amorphous In-Ga-Zn oxide (In:Ga:Zn = 3:2:1), In atom (with a share of the trapped electrons; neighbours O at 2.15, 2.25, 2.37 and 2.55 Å; nearest metal In at 3.16 Å; 2.63 Å from the defect) at interstitial H (charge -1; as a hydroxyl; nearest metals In at 2.6 Å, Ga at 2.6 Å, In at 2.6 Å, In at 2.6 Å and Ga at 2.9 Å) by HSE06 on r²SCAN geometries (remark: such values missed their lab check, which had only other elements; a learned potential made the glass; it may ionize in a larger cell; metals trap two of the electrons, and in HSE06 such forms are almost never as stable as charge +1) -> ¹¹⁵In quadrupole coupling C_Q (eQV_zz/h) 342 MHz, η_Q 0.26
a-InGaO (In:Ga = 3:1), In atom (bonded to 5 O; to 6 O without the defect; 3.61 Å from the defect) at an O vacancy (charge +2; the missing O was bonded to 2 In and 2 Ga; nearest metals Ga at 2.2 Å, Ga at 2.3 Å, In at 2.3 Å, In at 2.4 Å and Ga at 3.6 Å) by r2SCAN meta-GGA (remark: such values missed their lab check, which had only other elements; a learned potential made the glass) -> ¹¹⁵In quadrupole coupling C_Q (eQV_zz/h) 297 MHz, η_Q 0.22
a-InZnO (In:Zn = 2:1), In atom (bonded to 6 O at 2.08 to 2.41 Å) (the higher in coupling of 2 such), melt-quench model no. 7, without defects by HSE06 on r²SCAN geometries (remark: such values missed their lab check, which had only other elements; a learned potential made the glass) -> ¹¹⁵In quadrupole coupling C_Q (eQV_zz/h) -230 MHz
a-In–Ga–Zn–O with cation ratio In:Ga:Zn = 4:1:1, In atom (neighbours O at 2.09, 2.10, 2.20 and 2.25 Å; H at 1.75 Å; nearest metal In at 3.18 Å; 1.75 Å from the defect) at an O vacancy holding one H (charge -1; as H on metal; the missing O was bonded to 4 In; nearest metals In at 1.6 Å, In at 2.0 Å, In at 2.3 Å, In at 2.7 Å and In at 3.8 Å) by r2SCAN meta-GGA (remark: such values missed their lab check, which had only other elements; a learned potential made the glass; it may ionize in a larger cell; metals trap two of the electrons, and in HSE06 such forms are almost never as stable as charge +1) -> ¹¹⁵In quadrupole coupling C_Q (eQV_zz/h) -342 MHz, η_Q 0.67
a-InGaO (In:Ga = 2:1), In atom (bonded to 6 O; 3.85 Å from the defect) at an O vacancy holding one H (charge +1; as H on metal; the missing O was bonded to 2 In and 2 Ga; nearest metals Ga at 2.0 Å, In at 2.0 Å, In at 2.2 Å, Ga at 2.5 Å and Ga at 3.7 Å) by r2SCAN meta-GGA (remark: such values missed their lab check, which had only other elements; a learned potential made the glass) -> ¹¹⁵In quadrupole coupling C_Q (eQV_zz/h) -154 MHz, η_Q 0.75
In2O3 (amorphous), In atom (bonded to 5 O; 3.43 Å from the defect) at interstitial H (charge -1; as H on metal; nearest metals In at 1.9 Å, In at 2.7 Å, In at 2.9 Å, In at 3.1 Å and In at 3.2 Å) by HSE06 on r²SCAN geometries (remark: such values missed their lab check, which had only other elements; a learned potential made the glass; usually not the lowest form at this charge) -> ¹¹⁵In quadrupole coupling C_Q (eQV_zz/h) -169 MHz
a-In–Ga–Zn–O with cation ratio In:Ga:Zn = 3:1:1, In atom (bonded to 6 O; 3.40 Å from the defect) at interstitial H (charge +1; as a hydroxyl; nearest metals Zn at 2.4 Å, In at 2.6 Å, In at 2.7 Å, In at 2.8 Å and In at 3.4 Å) by LAK on r²SCAN geometries (remark: such values missed their lab check, which had only other elements; a learned potential made the glass) -> ¹¹⁵In quadrupole coupling C_Q (eQV_zz/h) 244 MHz